Computed values

Compound & Symmetry & Case & Theory & Remark & Result & experiment \\
\hline
ordered LiMg0.5Cd0.5Sb & P-4m2, tetragonal & - & DD-r²SCANH & - & calculated E_gap 1.76 eV & - \\
TiIrRhIn & I-4m2 & -0.5% biaxial strain in the (001) plane & r2SCAN meta-GGA & - & lattice strain perpendicular to the (001) planes 0.542 % & - \\
ZnIn2TiO6 (zinc indium titanium oxide) & R3, rhombohedral & uniaxially strained by -3% along [0001] & r2SCAN meta-GGA & - & calculated E_gap 2.88 eV & - \\
intermetallic HfCuGa5 & P4/mmm, tetragonal & - & HSE06 hybrid DFT & without LO-TO splitting & highest optical phonon frequency at Γ 227 cm^-1 & - \\
La2YC3O9F3 & Amm2, orthorhombic & - & DFT-LDA & doubtful: it includes the strain energy of another functional's geometry & E_form -3.00 eV per atom & - \\
D03 Mn3Ga & Fm-3m & - & r²SCAN-L & not the ground state & magnetic moment 1.53 μB per atom & Mn3Ga (cubic D0_3, Fm-3m): saturation moment per atom 0.133 μB (film, 300 K, on V-buffered MgO, possible atomic disorder) \\
NbW5V2 & I4/mmm & - & r2SCAN meta-GGA & - & ρ(300 K) 4.6 uOhm cm & - \\
YZrB4 (yttrium zirconium boride) & Immm, orthorhombic & - & r2SCAN meta-GGA & - & E_form -0.83 eV per atom & - \\